At the HSEsol level, a neutral Ag-on-Cr antisite in AgCrTiS4 (I212121) (28-atom cell) (remark: doubtful: the moment doesn't fit the electron count, so bands are partly filled on this k-mesh) shows a calculated gap between filled and empty levels of 0.000 eV, a net spin moment of the cell of 8 μB and a largest spin moment on one atom of 2.903 μB.